We ran r2SCAN on PdCu2In2 [R-3m, No. 166] and found that its electronic DOS in a window of about ±0.2 eV centered on the Fermi energy is 0.251 states/eV per atom.
When CoPt3Ni2Si3 [Imm2] (+1.5% uniaxial strain along [001], other dimensions held) is calculated with HSE06, the electronic DOS in a window of about ±0.2 eV centered on the Fermi energy is 0.417 states/eV per atom.
When Y2Co2O5 [P42/m] is calculated with HSE06, the largest local magnetic moment (spin contribution) is 1.010 μB.
When MgTeMoO6 [P2_12_12, No. 18] ((001)-plane biaxial strain: +3%, cell clamped out of plane) is calculated with DD-r²SCANH, the computed VBM–CBM gap is 5.04 eV.
We ran PBEsol on an atomically thin sheet of Ge2SeTe and found that its hole conductivity effective mass (directional harmonic mean) is 0.121 m₀.
When PTe [Cmcm, No. 63] is calculated with optB88-vdW (remark: doubtful), the average electron speed at the Fermi level is 10.21 10⁵ m/s.
When Cs3RhF6 [C2/m, No. 12] (uniaxial strain ∥ [010]: +2%, transverse dimensions constant) is calculated with PBEsol, the energy difference ΔE with respect to the unstrained lattice is 0.626 meV per atom and the axial stress under uniaxial loading (tensile positive) is 0.864 GPa.
We ran SCAN on TaMn2Ga [P4/mmm, No. 123] and found that its net spin moment is 0.66 Bohr magnetons per atom.